4H-SiC (space group P63mc), Sc on Si's site next to interstitial C, 4H polytype, charge -1, Cs symmetry, local vibrational mode: the highest of 3, mainly a stretch of C-C by r2SCAN meta-GGA → KE(defect C)/KE(mode) 0.58, modal kinetic energy fraction (one C at 1.35 Å from the defect C) 0.40, mode KE fraction on one Si (1.72 Å from defect C) 0.02, inclination to the c axis of the motion of the carbon atom in the defect 81 deg
silicon, gallium–boron defect pair ($\mathrm{Ga_{Si}}$–$\mathrm{B_{Si}}$), charge 0, C3v symmetry, local vibrational mode: the only one, 2-fold degenerate by r2SCAN meta-GGA (remark: the structure may be metastable in r2SCAN; the ground state's spin is unsure; the structure changed as it relaxed) → KE(defect B)/KE(mode) 0.79, mode KE fraction on one Si (2.04 Å from defect B) 0.07, fraction of the mode's kinetic energy on a Si atom 2.05 Å from the defect's B atom (larger fraction of 2 such atoms) 0.06, squared amplitude of the normalised mass-weighted eigenvector on a Si atom 2.05 Å from the defect B, smaller of 2 such values 0.06